Compound  Case  Theory  Remark  Net spin moment (charge state 0) [μB]
Si dangling bond (backed by two C and one N) with added NH2 near the interface of nitrided SiO2 on 4H-SiC(11-20)  0.7 Å from interface 2, 4H-SiC side  HSE06 hybrid DFT  one site in one model; its depth differs with its charge  0.00